Task: estimate the DFT-r2SCAN result for CsNi$_2$Si$_2$ (I4/mmm, no. 139).
Answer: modulus of rigidity (G) 12 GPa and Young's modulus E 32 GPa

Q: What does DFT-r2SCAN give for the (001) surface of beta′-MoO3 (P21/c) (remark: may be polar)?
A: The surface energy is 1.8 J m-2.

Task: estimate the r2SCAN+rVV10 result for a Cd$_2$Sb$_4$SiBr$_8$(0001) slab (P3m1, no. 156).
Answer: surface energy 0.1 J m-2

Q: What does DFT-HSE06 give for NaBaZrSbO$_6$ (P4$_2$/mmc, no. 131)?
A: The calculated minimum direct band gap is 5.10 eV.